r²SCAN+U shifted to the HSE06 gap gives RaNi2As2O8 (No. 148) a n∞ of 1.83, a clamped-ion dielectric permittivity ε(∞) of 3.34, an index of refraction at 589 nm of 1.86, an optical birefringence (λ → ∞) of 0.023, a birefringence (λ = 589 nm) of 0.026 and a νd of 44.

r²SCAN+rVV10 gives C26H16N6 (No. 2) a single-crystal elastic constant C24 of -3.2 GPa, a single-crystal elastic constant C25 of -2.4 GPa, a single-crystal elastic constant C26 of 2.9 GPa, a single-crystal elastic constant C34 of -2.6 GPa, a single-crystal elastic constant C35 of 1.6 GPa and a single-crystal elastic constant C36 of 1.6 GPa.

DFT-r2SCAN gives La4CoRu3Si4 (P-4m2) a N_5d(EF) of La in states/(eV·La atom) of 1.03, a N_4f(EF) of La in states/(eV·La atom) of 0.074, a N_3d(EF) of Co in states/(eV·Co atom) of 0.33, a N_4d(EF) of Ru in states/(eV·Ru atom) of 0.44 and a N_3p(EF) of Si in states/(eV·Si atom) of 0.22.

DFT-r2SCAN predicts that Ga12PtY4 (No. 229) has an absorption cross section per unit volume of a small sphere in water from 400 to 700 nm of 12 μm²/μm³ and an absorption cross section per unit volume of a small sphere in water from 700 to 1350 nm of 3.7 μm²/μm³.

DFT-r2SCAN gives Ti3Hf2As2 (No. 12) a shortest Ti–As bond length of 2.56 angstrom and a shortest Hf–As bond length of 2.76 angstrom.

r²SCAN+U predicts that U2Ca2O7 (No. 2) has a shortest U–O bond length of 1.96 angstrom and a shortest Ca–O bond length of 2.34 angstrom.

r²SCAN+rVV10 predicts that Y3CeTl4S8 (No. 166) has a shortest Y–S bond length of 2.75 angstrom, a shortest Ce–S bond length of 2.83 angstrom and a shortest Tl–S bond length of 3.17 angstrom.

DFT-r2SCAN gives BaRuZn3 (Pm-3m) a reflectivity for light of wavelength 450 nm of 23 %, a reflectivity for light of wavelength 550 nm of 37 %, a reflectivity for light of wavelength 633 nm of 36 % and a reflectivity for light of wavelength 650 nm of 34 %.

DFT-r2SCAN predicts that Rh4MgY2As3 (No. 115) has an average Bader volume per Y atom of 15.2 Å^3, an average Bader volume per Mg atom of 5.6 Å^3, an average Bader volume per Rh atom of 20.6 Å^3 and an average Bader volume per As atom of 19.3 Å^3.

DFT-r2SCAN predicts that BaHf(PO4)2 (P-3m1) has a bulk modulus B of 73 GPa.

DFT-r2SCAN predicts that In3Y2La2 (No. 65) has a number of electrons in occupied 5s states per In atom of 1.2, a mean energy of the filled indium 5s states measured from the Fermi level of -5.64 eV, a number of electrons in occupied 5p states per In atom of 2.1 and a mean energy of the filled indium 5p states measured from the Fermi level of -1.96 eV.

DFT-r2SCAN predicts that Cu2Ba3 (No. 127) has an average partial charge on barium by Bader partitioning of 0.78 e and an average partial charge on copper by Bader partitioning of -1.17 e.

DFT-r2SCAN predicts that ZrNaRbO3 (No. 15) has an E_form of -2.71 eV/atom.

DFT-r2SCAN gives CoTiY (No. 129) a computed E_gap of 0.00 eV.

DFT-r2SCAN predicts that CuMg2Ca (No. 63) has an E_form of -0.12 eV/atom.

DFT-r2SCAN predicts that OsVTa6 (No. 139) has an energy width ΔE of the hyperbolic window of 0.00 eV and an interband ε2 averaged over 800–2500 nm of 39.